Simulation summary

- a-B0.43Y0.33Si0.24O1.62: r²SCAN with HSE06's shift (remark: a learned potential made the glass) calculated band gap energy by the Tauc method 6.65 eV, refractive index n at λ = 633 nm 1.676
- amorphous antimony-selenium-sulfur (40 at.% Sb, 10 at.% Se and 50 at.% S): r²SCAN with HSE06's shift (remark: a learned potential made the glass; this method failed a lab check: Tauc gap, between like materials) calculated band gap energy by the Tauc method 1.82 eV